Simulation summary

N on O's site next to P on Si's site in HfSiO4 in I41/amd (charge -2, atom: Hf with 7 O at 2.03 to 2.45 Å and 1 N at 2.14 Å, 2.1 Å from the defect) was studied in DFT (r2SCAN), where its ground-state Bader charge of Hf equals 2.69 e and its Bader charge difference Δq of Hf (defective minus pristine crystal) equals -0.05 e.
A free-standing (100) slab, 0.9 nm thick, of hafnium nitride (HfN) in #225 (decomposed using atomic-sphere projections, conduction along [011] at 300 K, film of 4 atomic planes) was studied in DFT (r2SCAN), where its proportion of the total ballistic conductance G_bal on the Hf and N atoms of plane 1 from the top equals 23.8 % and its proportion of the total ballistic conductance G_bal on the Hf and N atoms of plane 2 from the top equals 26.2 %.
the reaction Ir(EtCp)(chd)* → Ir(cyclo[CH2CHCHCHCHCH])(EtCp)* + H* on Ir(211) precovered with 7.7 NH per nm² (1.82 nm² cell, chd: 1,3-cyclohexadiene) was studied in harmonic transition-state theory on RPBE//rev-vdW-DF2 (remark: an adsorbate's ring lies on the surface, and has nearly left its metal; may be too fast, as any rise to the separated fragments isn't counted; the reactant is unbound in this method, so this means little), where its log₁₀ of the forward rate constant kf (s⁻¹) at 200 °C equals 4.7, its log₁₀ of the forward rate constant kf (s⁻¹) at 300 °C equals 6.0 and its log₁₀ of the forward rate constant kf (s⁻¹) at 400 °C equals 7.0.
polar orthorhombic (Pca21) Hf0.5Zr0.5O2 (film orientation (101), biaxial strain +1%, one Hf16Zr16O64 SQS, switching path: uniform, via Pbcm, oxygen through the cation planes) was studied in HSE06 on r2SCAN+rVV10 geometries, where its calculated E_gap (at the transition state) equals 5.6 eV.
He_i diffusion in titanium (Ti) in #194 (direction of minimum diffusivity, lying in the (001) plane) was studied in r2SCAN+rVV10 + harmonic transition-state theory on rescaled r2SCAN geometries and vibrations (remark: not checked against measurements), where its log10 diffusivity (m²/s, T = 100 °C) equals -10.2, its log10 diffusivity (m²/s, T = 400 °C) equals -8.2, its log10 diffusivity (m²/s, T = 800 °C) equals -7.3, its diffusion activation energy Q (from the slope of the Arrhenius plot at 400 °C) equals 0.32 eV and its log10 of the diffusion pre-exponential factor D0 (m²/s) at 400 °C equals -5.8.
An In atom (neighbours O at 2.12, 2.15, 2.18, 2.26 and 2.34 Å; H at 1.90 Å; nearest metal In at 3.22 Å; 1.9 Å from the defect) at two interstitial H from a split H2 (charge 0; as one H on metal and a hydroxyl; the metals nearest to either H are In at 1.9 Å, In at 2.4 Å, Ga at 2.4 Å, In at 2.5 Å and In at 2.9 Å) in amorphous indium gallium oxide with an atomic In:Ga ratio of 3:1 was studied in DFT (r2SCAN) (remark: such values missed their lab check, which had only other elements; a learned potential made the glass), where its ¹¹⁵In quadrupolar coupling constant C_Q equals 106 MHz and its ηQ equals 0.47.
The band of the Si-C stretch of CH2 bonded to C and Si (mixed with the skeletal bend at Si bonded to C, two Cl and O; symmetric Si-O stretch of O bonded to two Si; one mode per cell) at the reacting site after the step O-H* + Si(nPr)Cl3 → O-Si(nPr)Cl2* + HCl on OH-terminated amorphous SiO2 (4.1 OH nm⁻²) (computational cell 1.5 nm² in area) was studied in r2SCAN+rVV10 (remark: such values missed their lab check in r2SCAN+rVV10; one small patch, and a learned potential made the glass; the product may have lower forms), where its ω_harm equals 786 cm-1.
A B atom (in BCl2; bonded to 2 Cl, and to 2 Al of the surface) of the adsorbed product of the step BCl3 → BCl2* + Cl* on bare Al(111) surface (at a coverage of 0.91/nm²) was studied in PBEsol ΔSCF on r2SCAN+rVV10 geometries (remark: not checked against measurements; the product may have lower forms), where its XPS chemical shift of B 1s vs. B bonded to 3 Cl in BCl3(g) (adsorbate-free surface work function added) equals -5.94 eV.